SnCdTe2 [P-4m2, #115]; PBEsol; average volume per atom: 38.8 Å3/atom